Computed values

| crystal | method | remark | electron barrier [eV] | hole barrier [eV] |
|---|---|---|---|---|
| Nb/In$_2$AsP (001) | r2SCAN with HSE06 band edges | this method failed a lab check: a barrier's change between two contacts on one III–V crystal; this method failed a lab check: a barrier's change between two nitrides or other such compounds on Si or Ge | 0.0299 | 0.721 |